niobium metal (Nb) (space group Im-3m), Pd_i migration by PBEsol on r2SCAN geometries (remark: not checked against measurements) => solution energy at the highest saddle point, relative to bulk Pd 2.92 eV
hafnium (Hf) (space group P63/mmc), Cr_i migration by RPBE on r2SCAN geometries (remark: not checked against measurements) => solution energy at the highest saddle point, relative to bulk Cr 2.77 eV
zirconium diboride (ZrB2) (space group P6/mmm), In_i migration by optB86b-vdW on r2SCAN geometries (remark: not checked against measurements; may not be converged with the cell's size; a lower path may be missing) => solution energy at the highest saddle point, relative to bulk In 15.39 eV
Ta (space group Im-3m), Rh migration by the interstitial mechanism by optB86b-vdW on r2SCAN geometries (remark: not checked against measurements) => solution energy at the highest saddle point, relative to bulk Rh 3.03 eV
tantalum mononitride (TaN) (space group P-62m), Mn_i migration by PBEsol on r2SCAN geometries (remark: not checked against measurements; may not be converged with the cell's size; a lower path may be missing) => solution energy at the highest saddle point, relative to bulk Mn 7.95 eV